Formula & Space group & Case & Functional & Remark & Result \\
\hline
Lu-Sc-In compound LuSc3In4 & No. 139 & - & hybrid DFT (HSE06) & - & density of states within about 0.2 eV of the Fermi level 0.637 states/eV per atom \\
W-Mo-Ru-Rh compound WMoRu5Rh & No. 38 & - & DFT-PBEsol & - & volume 13.8 Å³/atom \\
Au-Cu compound Au7Cu & No. 225 & - & PBEsol+SOC & - & density of states within about 0.2 eV of the Fermi level 0.325 states/eV per atom \\
Mg6Pd2Ga & P-3m1 & - & DFT (r2SCAN) & - & density 4.383 g/cm³; mean distance to the nearest neighbour 2.731 Å; lattice constant a 4.635 Å; lattice constant c 8.722 Å; mean distance from the Ga site to its 8 nearest neighbours 2.780 Å \\
InFeB2O6 & No. 148 & -2% uniaxial strain along [11-20] & hybrid DFT (HSE06) & not the ground state; without LO-TO splitting & highest zone-center phonon frequency 1274 cm-1 \\
lutetium copper sulfide (LuCuS2) & No. 156 & - & hybrid DFT (HSE06) & - & computed band gap 2.54 eV \\
Pb2CdS2Se & No. 8 & - & hybrid DFT (HSE06) & - & computed smallest direct gap 1.653 eV \\
Ni-Ru compound NiRu3 & No. 12 & - & DFT (r2SCAN) & - & density of states within about 0.2 eV of the Fermi level 1.135 states/eV per atom; mean Fermi velocity 4.042 10⁵ m/s \\
Ti-Mo-Ru compound Ti2MoRu9 & No. 164 & - & DFT-PBEsol & without LO-TO splitting & highest zone-center phonon frequency 232 cm-1 \\
SnGeSi4 & No. 44 & at 0.5 GPa & DFT-PBEsol & without LO-TO splitting & highest zone-center phonon frequency 462 cm-1 \\
Mo3S2SeTe3 & No. 8 & - & r2SCAN+D3(BJ) & - & hole mass (harmonic mean over directions) 1.125 m_e \\
GaBNP & No. 26 & - & DFT-PBEsol & - & transverse speed of sound in a polycrystal 4.820 km/s; elastic Debye temperature 701.0 K \\
Y-Sc-Rh compound Y2ScRh3 & No. 123 & - & DFT-PBEsol & - & density of states within about 0.2 eV of the Fermi level 0.452 states/eV per atom; shear modulus (Hill average) 40.59 GPa; Young's modulus (Hill average) 110.3 GPa; elastic constant C11 187.1 GPa; elastic constant C12 88.98 GPa; elastic constant C13 112.4 GPa \\
V-Ru compound V5Ru & No. 65 & - & DFT-PBEsol & - & density of states within about 0.2 eV of the Fermi level 0.952 states/eV per atom; shear modulus (Hill average) 74.38 GPa; Young's modulus (Hill average) 201.3 GPa; Poisson's ratio (Hill average) 0.353; longitudinal speed of sound in a polycrystal 6.542 km/s; transverse speed of sound in a polycrystal 3.119 km/s \\
TiHf2CN2 & No. 107 & - & DFT (LDA) & - & computed band gap 0.00 eV \\
cesium sodium cadmium fluoride (Cs2NaCdF6) & No. 225 & +2.4% biaxial strain in the (001) plane & DFT-PBEsol & - & lowest optical phonon at the zone centre (negative if imaginary) 60.00 cm⁻¹ \\
Be6S5O & No. 157 & +1.6% biaxial strain in the (0001) plane & PBEsol+D3(BJ) & - & lowest optical phonon at the zone centre (negative if imaginary) 170.5 cm⁻¹; mean electronic relative permittivity 5.343; long-wavelength refractive index (mean over directions) 2.312; birefringence (extraordinary less ordinary index) 0.022 \\
Ag-In-Al compound Ag2In3Al3 & No. 155 & - & hybrid DFT (HSE06) & doubtful: it relaxed to a cell whose proportions differ from the given one's by over 8% & formation energy 0.15 eV/atom \\
Ta2V3C2N3 & No. 156 & - & DFT-PBEsol & - & density of states within about 0.2 eV of the Fermi level 0.563 states/eV per atom \\
GaBP2 & P3m1 & +0.8% biaxial strain in the (10-10) plane & hybrid DFT (HSE06) & - & computed smallest direct gap 1.795 eV \\
copper titanium telluride (Cu2TiTe3) & No. 44 & - & SevenNet-0 (machine-learned potential) & - & bulk modulus 42 GPa \\
copper cadmium gallium telluride (CuCd2GaTe4) & No. 82 & - & DFT (LDA) & - & elastic Debye temperature 198.8 K \\
Ta-Ni compound TaNi & No. 123 & on the lattice of TaPt & hybrid DFT (HSE06) & without LO-TO splitting & highest zone-center phonon frequency 140 cm-1 \\
Co6Zn3Si2Ge & No. 65 & +2% biaxial strain in the (001) plane, other dimensions held & HSE12 & - & computed band gap 0.00 eV \\
Ga3AlAsSb2P & No. 6 & - & TM & doubtful: the cell isn't fully relaxed & formation energy -0.20 eV/atom \\
Mo3WGe8 & Immm & - & DFT-PBEsol & - & density of states within about 0.4 eV of the Fermi level 0.262 states/eV per atom; highest zone-centre vibration of the computed cell 265.8 cm⁻¹; energy of mixing from WGe2 and MoGe2 in the I4/mmm structure -0.990 meV/atom \\
RbFeO6Cl & No. 149 & - & LDA+U & - & net magnetic moment 0.22 μB/atom \\
D022 NbPd3 & - & -1.5% biaxial strain in the (110) plane & DFT (r2SCAN) & - & density of states within about 0.2 eV of the Fermi level 0.446 states/eV per atom; mean Fermi velocity 4.777 10⁵ m/s; energy relative to the unstrained cell 8.485 meV/atom; mean in-plane stress, positive in tension -6.013 GPa \\
Au2Al2Se3Te & No. 5 & at 6 GPa & DFT-PBEsol & doubtful & mean electronic relative permittivity 12.41; long-wavelength refractive index (mean over directions) 3.522 \\
La-Ru-Li compound La2RuLi3 & No. 166 & - & DFT (r2SCAN) & - & volume 21.5 Å³/atom \\
magnesium zinc telluride (MgZnTe2) & No. 122 & -0.5% biaxial strain in the (110) plane & SG4 & - & volume 30.3 Å³/atom \\
NiAs-type SnCu & No. 194 & - & DFT (r2SCAN) & - & resistivity from phonons at 300 K (in the basal plane) 5.436 μΩ cm; resistivity from phonons at 300 K (along c) 7.248 μΩ cm; electron-phonon coupling constant λ 0.349; electrons' mean free path at 300 K 16.19 nm \\